First-principles data

compound & system & functional & remark & result \\
\hline
bare Si(001)(2×1) in a four-dimer periodic model & reaction SiHCl3(g) → SiHCl2* + Cl* (dissociative adsorption; the two halves go to the two atoms of one dimer) at whichever two nearby dimer atoms give the lowest path (bare Si and bare Si), 1.18 nm² cell & transition-state theory on RPBE//r2SCAN+rVV10 & r2SCAN+rVV10 missed its lab check on barriers & log rate (base 10, s⁻¹ per free site) with the gas at 1 Torr as the initial state, at 400 °C -2.4; log rate (base 10, s⁻¹ per free site) with the gas at 1 Torr as the initial state, at 600 °C -1.6; log rate (base 10, s⁻¹ per free site) with the gas at 1 Torr as the initial state, at 800 °C -1.0; log rate (base 10, s⁻¹ per free site) with the gas at 1 Torr as the initial state, at 1000 °C -0.6 \\
amorphous SiO2 with 4.1 OH per nm² & etch step (*O)3Si(OH) + FNO(g) → (*O)3SiF + OH(NO)(g) (FNO replacing OH), at a site where one Si atom starts bonded to O at 1.59, O at 1.61, O at 1.64, O at 1.65 Å, 1.45 nm² cell & transition-state theory on RPBE//r2SCAN+rVV10 & r2SCAN+rVV10 missed its lab check on barriers; a lower path may exist; one patch of a glass that a learned potential made; one site of one small amorphous model; the saddle may be that of another motion; the surface is metastable, as it has a lower form & lg(r/s⁻¹) per free surface site at 25 °C, starting from the gas at a pressure of 1 Torr -14.8; lg(r/s⁻¹) per free surface site at 250 °C, starting from the gas at a pressure of 1 Torr -8.3; lg(r/s⁻¹) per free surface site at 600 °C, starting from the gas at a pressure of 1 Torr -4.6; base-10 logarithm of the forward rate constant in s⁻¹ at 25 °C, with the adsorbed state as the initial state -5.1 \\